Calculated properties

Calculations on Al2GaN2P [P21] with AM05 (remark: doubtful) yield an electron effective mass of 0.46 m_0.